{"formula": "Al(CH3O)* on Al-terminated Al3Ta(110)", "xc": "r2SCAN+rVV10//rev-vdW-DF2", "remark": "the same calculation in rev-vdW-DF2 missed its lab check", "formation energy (against Al(s), CH4(g), H2O(g) and H2(g)) [eV]": 0.25}
{"formula": "elementary step CHCC(C)CHCHC* + O* → CCHCHC(C)CC* + OH* on Ir(211)", "xc": "RPBE//rev-vdW-DF2", "remark": "not checked against measurements", "reaction energy (each species adsorbed separately) [eV]": 0.38}
{"formula": "α-quartz silica", "sg": "P3221, no. 154", "case": "F–vacancy complex (F_O–V_O), most favourable atomic arrangement for each defect charge", "xc": "r2SCAN", "remark": "the supercell may bias an open shell's anisotropy; not checked against measurements", "lowest principal value of the elastic dipole (positive if it expands the crystal) (charge 0) [eV]": -6.9, "middle principal value of the elastic dipole (positive if it expands the crystal) (charge 0) [eV]": 0.6, "highest principal value of the elastic dipole (positive if it expands the crystal) (charge 0) [eV]": 6.9}
{"formula": "LaIr4B4", "sg": "P42/n", "case": "r2SCAN structure", "xc": "PBEsol + Boltzmann transport with a constant relaxation time", "remark": "the same calculation in r2SCAN missed its lab check on Hall coefficients for a constant mean free path; so anisotropic that a polycrystal's value can lie far from the mean", "ordinary weak-field Hall coefficient at 295 K (negative if electron-like) (field along a) [×10⁻¹⁰ m³/C]": 2.92, "ordinary weak-field Hall coefficient at 295 K (negative if electron-like) (field along c) [×10⁻¹⁰ m³/C]": -27.2, "ordinary weak-field Hall coefficient at 295 K (negative if electron-like) (averaged over directions) [×10⁻¹⁰ m³/C]": -7.10}
{"formula": "pair of neutral Ge and Sb atoms in vacuum", "case": "positive sign corresponds to δ+ on Sb, lowest electronic state obtained", "xc": "scalar-relativistic r2SCAN", "dipole moment (0.3 Å apart) [D]": -0.94, "dipole moment (0.35 Å apart) [D]": -1.00, "dipole moment (0.4 Å apart) [D]": -1.02, "dipole moment (0.45 Å apart) [D]": -1.54, "dipole moment (0.5 Å apart) [D]": -1.25, "dipole moment (0.6 Å apart) [D]": -2.31}
{"formula": "low-density a-InGaZnO4 (ρ = 4.75 g/cm³)", "case": "O atom (neighbours Ga at 1.78 Å (which has 4 O), Ga at 1.79 Å (3 O); 2.83 Å from the defect) at interstitial H (charge -1; as H on metal; nearest metals Ga at 1.6 Å, Ga at 3.3 Å, Zn at 3.5 Å, Zn at 3.5 Å and Ga at 3.6 Å)", "xc": "r2SCAN ΔSCF", "remark": "not checked against measurements; a learned potential made the glass; usually not the lowest form at this charge; includes a lasting rearrangement of the glass; without the cell's charged background, about 0.2 eV higher per unit of positive charge", "core-level O 1s binding-energy shift (relative to its element's mean in the defect-free film) [eV]": -1.21}
{"formula": "porous organosilicate glass (SiCOH) with two methyl groups to three Si (modelled as Si27C18O45H54)", "case": "one HF molecule, at one cell's bottleneck, centred 2.18 Å from the nearest atom of the undisturbed glass, closest contact H to H 2.25 Å", "xc": "transition-state theory on r2SCAN+rVV10", "remark": "not checked against measurements; the glass is a bond-switching model; a lower path may be missing; uncertain by an order of magnitude or more; a real film may be far more permeable", "log10 of the permeability in mol/(m s Pa) (that cell's, dilute gas, 200 °C)": -11.5, "log10 of the permeability in mol/(m s Pa) (that cell's, dilute gas, 400 °C)": -12.1}
{"formula": "SiCl3OC(CH3)(CHC(CH3)(O)) adsorbed on Si-terminated CoSi2(111)", "xc": "optB88-vdW//rev-vdW-DF2", "remark": "the same calculation in rev-vdW-DF2 missed its lab check on binding energies; a lower, chelated state may have been missed", "harmonic free energy of adsorption at 10 Pa (200 °C) [eV]": 0.23, "harmonic free energy of adsorption at 10 Pa (300 °C) [eV]": 0.55, "harmonic free energy of adsorption at 10 Pa (400 °C) [eV]": 0.86}
{"formula": "(11-20) 180° domain wall in wurtzite CdSe", "case": "armchair domain wall between opposite polarities, +3% biaxial strain transverse to the polar axis", "xc": "r2SCAN", "remark": "not checked against measurements", "wall energy [mJ/m²]": 81.4, "barrier for the whole wall to move one step [mJ/m²]": 70.4, "change in polarization across the wall [μC/cm²]": 88.5}
{"formula": "Ge-substituted GaN in the rocksalt structure (cation-site occupancy: 6.25% Ge, 2.08% compensating vacancies)", "case": "fully relaxed, single Ga44Ge3N48 SQS", "xc": "HSE06 on r2SCAN+rVV10 geometries", "remark": "the same calculation in r2SCAN+rVV10 missed its lab check", "energy relative to the wurtzite phase [meV per formula unit]": 887.6}
{"formula": "the gas-phase reaction Ga(OEt) → Ga(OH) + C2H4", "xc": "transition-state theory on ωB97M-V//PBE0-D3(BJ)", "remark": "not checked against measurements", "log10 of the high-pressure rate constant in s⁻¹ (200 °C)": -16.2, "log10 of the high-pressure rate constant in s⁻¹ (300 °C)": -10.9, "log10 of the high-pressure rate constant in s⁻¹ (400 °C)": -7.2}
{"formula": "amorphous HfO2 with 6.7×10¹⁴ OH/cm²", "case": "reaction OH* + benzotriazole → C6H4N3* + H2O, supercell area 1.19 nm², p_gas = 10 Pa", "xc": "transition-state theory on optB88-vdW//r2SCAN+rVV10", "remark": "r2SCAN+rVV10 missed its lab check on sticking probabilities; a lower path may exist; one patch of a glass that a learned potential made; other bonds change too; the product can fall back, so it assumes a further step that takes 1 s", "log10 of the net rate per site in s⁻¹, ignoring competing reactions (150 °C)": -3.9, "log10 of the net rate per site in s⁻¹, ignoring competing reactions (250 °C)": -2.9, "log10 of the net rate per site in s⁻¹, ignoring competing reactions (350 °C)": -1.8, "log10 of the net rate per site in s⁻¹, ignoring competing reactions (450 °C)": -1.1}
{"formula": "Si dangling bond (backed by two O and one Si) with P in place of the Si near the interface of SiO2 on Si(110)", "case": "1.4 Å deep in a-SiO2, measured from interface 1", "xc": "HSE06", "remark": "one site in one model; not checked against measurements", "passivation reaction energy (negative if exothermic) exchanging atoms with black P and Si (Fermi level at mid-gap of Si) [eV]": 0.54}
{"formula": "pair of neutral Fe and Pt atoms in vacuum", "case": "lowest-energy state found, zero impact parameter, as a function of c.m. collision energy", "xc": "scalar-relativistic ωB97M-V", "remark": "not checked against measurements", "distance of closest approach (at 300 eV) [Å]": 0.860, "distance of closest approach (at 1000 eV) [Å]": 0.648, "distance of closest approach (at 3000 eV) [Å]": 0.4715}
{"formula": "gaseous IrO2I2", "case": "name: diiododioxoiridium", "xc": "ωB97X-D3(BJ)", "Hirshfeld charge on the Ir atom [e]": 0.47, "Hirshfeld charge on each O atom [e]": -0.23, "Hirshfeld charge on each I atom [e]": 0.00, "Hirshfeld spin population on the Ir atom": 0.41, "Hirshfeld spin population on each O atom": 0.36, "Hirshfeld spin population on each I atom": -0.07}
{"formula": "gas-phase ligand-exchange reaction SiH(CH3)3 + Zn(C2H5)2 → Si(CH2CH3)(CH3)3 + ZnH(C2H5)", "xc": "ωB97X-D3(BJ)", "Si-H distance (reacting bond in the first reactant) [Å]": 1.49, "Si-H Mayer bond order (reacting bond in the first reactant)": 0.94, "Hirshfeld charge on the Si in the first reactant [e]": 0.36, "Zn-C distance (reacting bond in the second reactant) [Å]": 1.96, "Zn-C Mayer bond order (reacting bond in the second reactant)": 0.97, "Hirshfeld charge on the Zn in the second reactant [e]": 0.48}
{"formula": "gaseous CHF2O", "case": "name: difluoromethoxy radical", "xc": "ωB97X-D3(BJ)", "zero-point energy [eV]": 0.647, "lowest harmonic wavenumber [cm-1]": 482, "highest harmonic wavenumber [cm-1]": 2958}
{"formula": "3C-silicon carbide", "sg": "F-43m, no. 216", "case": "Fe dopant on a C site (Fe_C), charge state +2, 2 unpaired electrons, off-site Fe resembling a vacancy-interstitial pair, free-carrier scattering neglected, defect concentration 1 × 10²⁰ cm⁻³", "xc": "HSE06 (partly with r2SCAN force constants) + T-matrix and Boltzmann transport", "remark": "the same calculation in r2SCAN missed its lab check on dopants that give free carriers; the defect's scattering is probably a little low; leaves out scattering by the defect's spin or reorientation; from a small supercell, whose images affect the defect strongly", "mean phonon-defect scattering rate (2 THz) [ns⁻¹]": 0.51, "mean phonon-defect scattering rate (3 THz) [ns⁻¹]": 5.3, "mean phonon-defect scattering rate (4 THz) [ns⁻¹]": 200, "mean phonon-defect scattering rate (6 THz) [ns⁻¹]": 130, "mean phonon-defect scattering rate (8 THz) [ns⁻¹]": 170, "mean phonon-defect scattering rate (12 THz) [ns⁻¹]": 140}
{"formula": "amorphous Si3N4 with 4.3 NH2 and 4.3 NH per 100 Å² of surface", "case": "reaction Ru(chd)(CO)3 → Ru(chd)(CO)2* + CO (Ru(chd)(CO)3 = tricarbonyl(1,3-cyclohexadiene)ruthenium) at a full inhibitor layer of acetic acid (bound by AcOH + NH2* → C2H3O2* + NH3; 4.3 per nm²), less one molecule per cell,, supercell area 1.16 nm², p_gas = 10 Pa", "xc": "transition-state theory on optB88-vdW//r2SCAN+rVV10", "remark": "not checked against measurements; its edge-sharing tetrahedra may be unusually reactive; one patch of a glass that a learned potential made; the slab has a lower form; with estimated vibrations", "Arrhenius activation energy of desorption of the gaseous product (250 °C) [eV]": 0.28, "log10 of the rate constant of desorption of the gaseous product in s⁻¹ (250 °C)": 11.3}
{"formula": "Si3N4 on the polar faces of Al0.25Ga0.75N", "case": "N atom (bonded to 2 Si at 1.73 Å and 1 Ga at 1.91 Å; 3.7 Å from the defect's centre; 1.2 Å into the amorphous Si3N4 from the interface at the metal face (0001) of Al0.25Ga0.75N) at interstitial H (charge -1; 0.9 Å into the amorphous Si3N4 from the interface at the metal face (0001) of Al0.25Ga0.75N) in a stack", "xc": "PBEsol ΔSCF on HSE06 geometries", "remark": "atoms' shifts narrowly missed their lab check; one small model of the interface; a bond of the stack has broken", "core-level N 1s binding-energy shift (relative to the same atom without the defect) [eV]": -0.17, "initial-state part of the N 1s shift (relative to the same atom without the defect) [eV]": -0.14, "final-state (screening) part of the N 1s shift (relative to the same atom without the defect) [eV]": -0.03}
{"formula": "the aqueous conversion of [TiO(C2H3O2)(OH)2(H2O)2]⁻ (distorted octahedral, singlet, ligand bound by 1 carboxyl O) to [Ti(C2H3O2)(OH)4]⁻ (trigonal bipyramidal, singlet, ligand bound by 1 carboxyl O)", "case": "balanced by liquid water; ligand, in any protonation state: acetate", "xc": "ωB97M-V/SMD//B3LYP-D4 with no outer waters", "remark": "not checked against measurements", "standard Gibbs energy change at 25 °C [kJ/mol]": -12.7}
{"formula": "amorphous Ga2O3", "case": "Ga atom (neighbours O at 1.87, 1.90, 1.97, 2.02 and 2.07 Å; nearest metal Ga at 2.96 Å; 4.14 Å from the defect) at an O vacancy (charge +1; the missing O was bonded to 3 Ga; nearest metals Ga at 1.7 Å, Ga at 2.0 Å, Ga at 2.3 Å, Ga at 3.1 Å and Ga at 3.2 Å)", "xc": "LAK on r2SCAN geometries", "remark": "not checked against measurements; a learned potential made the glass; the isotropic part lacks core polarization; this form is never the stable one in HSE06", "isotropic ⁶⁹Ga hyperfine coupling [MHz]": 66.5, "principal ⁶⁹Ga hyperfine value (smallest in size) [MHz]": 64.2, "principal ⁶⁹Ga hyperfine value (middle in size) [MHz]": 64.3, "principal ⁶⁹Ga hyperfine value (largest in size) [MHz]": 70.8}
{"formula": "amorphous In-Ga-Zn oxide (In:Ga:Zn = 2:1:2)", "case": "Zn atom (bonded to 4 O; 3.68 Å from the defect) at an O vacancy holding two H (charge 0; as two H on metals; the missing O was bonded to 3 In and 1 Ga; nearest metals Ga at 1.9 Å, In at 2.3 Å, In at 2.6 Å, In at 2.6 Å and Ga at 3.3 Å)", "xc": "HSE06 on r2SCAN geometries", "remark": "such values missed their lab check; a learned potential made the glass", "quadrupole coupling C_Q of ⁶⁷Zn [MHz]": 16.3}
{"formula": "N(Si)2 dangling-bond defect near the Si(001)/Si3N4 interface", "case": "1.6 Å into the amorphous Si3N4 from interface 2, total charge 0, reaction: N-H → bare N + H in a nearby bond", "xc": "HISS + transition-state theory with a kT/h prefactor", "remark": "one path at one site in one model; the atom ends bonded to another, not bare; not checked against measurements", "log10 of the zero-point-corrected reverse rate per second (at 125 °C)": -1.8, "log10 of the zero-point-corrected reverse rate per second (at 400 °C)": 4.5}